## (130)-oriented Ga3Cu5La2 surface (Ibam, No. 72)
r2SCAN results
work function: 3.6 eV

## AlNi4Fe3 (I4/mmm, No. 139)
r2SCAN results
max. atomic moment: 3.02 μB
spontaneous magnetization: 1.41 T
modulus of the electron spin polarization P(E_F): 36 %
magnetic energy difference ΔE = E_other − E_FM (lowest-energy other order): 37 meV per magnetic atom

## WGd6O12 (R-3, No. 148)
r2SCAN+rVV10 results
calculated E_g: 3.2 eV

## SbSe2 (C2/m), orbitals: Sb Se
the single-layer tool (HSE06, on r2SCAN+D3's structure) results
HSE06 energy gap of a single layer in vacuum: 1.70 eV

## dihafnium sulfide (Hf2S) (P63/mmc, No. 194), helium in an interstitial position (He_i)
r2SCAN results
difference in total cell magnetic moment (with minus without one interstitial He atom): 0.00 μB

## BiAuBa2 (Fm-3m, No. 225)
r2SCAN+rVV10 results
mass density: 7.97 g cm⁻³
ΔE vs. competing phases: 24 meV per atom
cohesion energy: 3.73 eV/atom

## GaMg2CuSe4 (Pmn21, No. 31)
r2SCAN+rVV10 results
formation energy from the elements: -1.0 eV/atom

## Pt3Ge2 (Cmcm), (100) surface
r2SCAN results
remark: on the Pt3Ge side of (100), next to Pt
ΔE‡_diss from CH4(g) (r²SCAN): 1.114 eV
dissociation barrier of adsorbed CH4 (r2SCAN): 1.18 eV
energy of the CH4 dissociation transition state with the r2SCAN functional: 1.11 eV
DFT-r2SCAN energy of side-by-side CH4 dissociation products: 0.52 eV

## Be2RhMn (Fm-3m, No. 225)
r2SCAN, from the Fermi surface results
average plasma frequency ω_p: 6.06 eV

## Ti2In3FeO10 (P21, No. 4)
r2SCAN+U results
cell volume per atom: 11 Å³ per atom

## AgCu4Ca (Cmmm, No. 65)
r2SCAN results
B_0: 97 GPa

## (211)-oriented pyrochlore cadmium pyroantimonate surface
r2SCAN results
work function: 7.0 eV